{"compound": "a 3-atom Nb cluster on bare NiAl(110)", "system": "lowest form found, unreacted with the surface", "method": "RPBE", "remark": "the same calculation in r2SCAN+rVV10 missed its lab check", "E_b/n relative to isolated adatoms (positive = attractive) [eV]": 1.04, "ΔE for detaching one adatom to infinite separation on the surface [eV]": 1.74, "formation energy per atom relative to the bulk metal [eV]": 1.43, "average binding energy per atom of the supported cluster, free-atom reference (positive = bound) [eV]": 4.96}
{"compound": "bare NiSi (010) substrate (Pnma axes, b < a, c)", "system": "C atom (bonded to H, C and Co, and to Si of the surface) of intact adsorbed dicobalt hexacarbonyl tert-butylacetylene, coverage 0.44 per nm²", "method": "r2SCAN+rVV10", "remark": "the thin slab distorts; the surface is metastable, as it has a lower form; partly dissociated, with a bond stretched by over 18%; a bond of the surface opens", "bond distance R(C–H) [Å]": 1.10, "carbon–carbon bond length [Å]": 1.39, "bond distance R(C–Co) [Å]": 2.13, "length of the C-Si bond to the substrate [Å]": 1.84, "height above the topmost non-hydrogen atom of the adsorbate-free surface [Å]": 1.7}
{"compound": "fluorinated bixbyite-type In2O3(111) with a bridging F density of 3.4 nm⁻²", "system": "recoil ejection of O from the surface, kick 50° from the outward normal at a random open azimuth to the O atom, which has 3 O-In bonds to the surface and lies 0.63 Å below the highest atom, 1.78 nm² cell at 0 K, one trajectory after a recoil of 7.463 eV", "method": "r2SCAN molecular dynamics", "upward displacement of the O atom at 9.05 fs [Å]": 0.55, "upward displacement of the O atom at 17.58 fs [Å]": 1.07, "upward displacement of the O atom at 26.25 fs [Å]": 1.54, "upward displacement of the O atom at 38.73 fs [Å]": 2.05, "upward displacement of the O atom at 54.97 fs [Å]": 2.50, "upward displacement of the O atom at 84.12 fs [Å]": 3.02}
{"compound": "elemental rhodium", "space_group": "Fm-3m", "system": "interstitial N paired with Al substituting for Rh, 108-site supercell, 3.38 Å apart, sharing 3 host neighbours, N beside 6 Rh", "method": "r2SCAN", "change in relaxation volume upon pair formation [Å3]": -0.1, "max. displacement of a matrix atom [Å]": 0.11, "net Bader charge of aluminum [e]": 2.06, "minimum Al-Rh distance [Å]": 2.64, "off-center displacement of Al [Å]": 0.06, "net Bader charge of nitrogen [e]": -0.88}